Calculated properties

MgZnTe2 (space group R3m), (11-20) surface, 8.8 Å film by PBEsol -> ionization potential 5.5 eV
roquesite (copper indium sulfide), (1 1 0) facet, 5.8 Å thick film by HSE03 -> ionization potential 5.8 eV [experiment: CuInS2 (I-42d): ionisation energy = 5.05 eV]
wurtzite aluminum nitride, (10$\bar{1}$0) facet, 13.6 Å thick film by HSE06@PBE -> ionization potential 6.6 eV [experiment: AlN (P63mc): ionisation energy = 9.5 eV (air-exposed epitaxial film, unchanged after sputter and anneal, synchrotron ARUPS)]
orthorhombic ordered W$_{0.5}$Mo$_{0.5}$O$_3$ (space group Pmc2$_1$, orthorhombic), 2D sheet, 1 layer thick by HSE06@PBE (remark: doubtful) -> ionization potential 9.9 eV
Sc2InN3 (space group Immm), (001) surface, 19.2 Å film by LDA -> ionization potential 4.1 eV
corundum-type In2O3 (space group R-3c), (0001) surface, 4.8 Å film by LDA -> ionization potential 6.0 eV [experiment: In2O3 (Ia-3): ionisation energy = 8.15 eV]
K5Cl4Br (space group R-3m), (11-20) surface, 9.1 Å film by PBE -> ionization potential 5.6 eV
trigonal B$_2$PSb (space group P3m1, trigonal), (11$\bar{2}$0) facet, 3.5 Å thick film by HSE03 -> ionization potential 5.5 eV
cubic aluminum antimonide, (1 1 0) facet, 19.8 Å thick film by PBE -> ionization potential 4.8 eV [experiment: ionisation energy = 5.15 eV (single crystal, (110) face, photoelectric threshold)]
orthorhombic Mg3SSeTe(100) slab (space group Imm2), 10.7 Å film by HSE06 -> ionization potential 6.1 eV
rhombohedral GeSb$_2$Te$_4$ (GST124) (space group R3m, rhombohedral), 2D sheet, 1 layer thick by rev-vdW-DF2 (remark: doubtful) -> ionization potential 4.8 eV
monoclinic Hf$_3$S$_4$Se$_2$ (space group C2/m, monoclinic), 2D sheet, 1 layer thick by PBE+D3(BJ) -> ionization potential 5.8 eV
rhombohedral AgInS$_2$ (AIS) (space group R$\bar{3}$m, rhombohedral), (11$\bar{2}$0) facet, 7.6 Å thick film by PBE -> ionization potential 6.4 eV
orthorhombic BN (boron nitride) (space group Fmm2, orthorhombic), 2D sheet, 4L by r2SCAN+rVV10 -> ionization potential 5.9 eV
NbVO5 (space group Cm), (010) surface, 3.7 Å film by PBEsol -> ionization potential 6.8 eV
CuPt-ordered InGaAs2 (space group R3m), (11-20) surface, 10.6 Å film by PBEsol+D3 -> ionization potential 4.9 eV